monoclinic Ti2CoSb (P2_1/m) by DFT (r2SCAN) => heat of formation -0.39 eV atom⁻¹
tetragonal lithium orthoniobate (I-42m) by DFT (PBEsol) => heat of formation -2.43 eV atom⁻¹
rhombohedral Hf6GaN (R-3) by MACE-MPA-0 (machine-learned potential) => heat of formation -0.54 eV atom⁻¹
trigonal Ti3MoRu2 (P-3m1) by BEEF-vdW (remark: doubtful: it includes the strain energy of another functional's geometry) => heat of formation -0.50 eV atom⁻¹
cubic CaGeTe2 (Fd-3m) by vdW-DF3-opt2 => heat of formation -0.84 eV atom⁻¹
trigonal Be3Hg3SeTe5 (P3m1) by PET-OMAD-S (machine-learned potential) => heat of formation -0.20 eV atom⁻¹
orthorhombic B6NP5 (Pmm2) by DFT (LDA) (remark: doubtful: it includes the strain energy of another functional's geometry) => heat of formation -0.43 eV atom⁻¹
orthorhombic Sr2Ni4Mg3Zn3 (Cmmm) by DFT (r2SCAN) => heat of formation -0.10 eV atom⁻¹
rhombohedral Ga7NP3As3 (R3m) by MACE-MPA-0 (machine-learned potential) => heat of formation -0.29 eV atom⁻¹
cubic Ru7Al (Fm-3m) by PET-OMat-S (machine-learned potential) => heat of formation 0.04 eV atom⁻¹
L21 ZrRu2Sn by DFT (PBEsol) => heat of formation -0.61 eV atom⁻¹
monoclinic In3Ga2As2Sb3 (C2) by DFT (LDA) (remark: doubtful: it includes the strain energy of another functional's geometry) => heat of formation -0.15 eV atom⁻¹
trigonal CdHg2Te3 (P-3m1) by DFT (PBEsol) => heat of formation -0.12 eV atom⁻¹
CuGaCl4 (P-1) by r2SCAN+D3(BJ) (remark: doubtful: it includes the strain energy of another functional's geometry) => heat of formation -1.12 eV atom⁻¹
orthorhombic MoCu3S4 (Imm2) by SevenNet-0 (machine-learned potential) => heat of formation -0.33 eV atom⁻¹
rhombohedral SrSc2HfO6 (R-3) by LAK => heat of formation -3.67 eV atom⁻¹
triclinic C12H10Cl2CdN2O4 (P-1) by DFT (LDA) (remark: doubtful: it includes the strain energy of another functional's geometry) => heat of formation -0.49 eV atom⁻¹
rhombohedral GaB4N3P2 (R3m) by DFT (r2SCAN) => heat of formation -0.41 eV atom⁻¹
monoclinic LaYRu2CSi2 (Cm) by hybrid DFT (HSE06) => heat of formation -0.86 eV atom⁻¹
tetragonal Sc3HfZn4 (P4/mmm) by vdW-DF => heat of formation -0.42 eV atom⁻¹
Y2TeS (R-3m) by DFT (PBEsol) => heat of formation -1.79 eV atom⁻¹
monoclinic Au7Ag2In2 (C2/m) by TM (remark: doubtful: it includes the strain energy of another functional's geometry) => heat of formation -0.03 eV atom⁻¹
WTi2S2Te4 (P3m1) by r2SCAN+D3(BJ) => heat of formation -0.63 eV atom⁻¹
monoclinic Ga7P2As3Sb2 (Cm) by DFT (r2SCAN) => heat of formation -0.37 eV atom⁻¹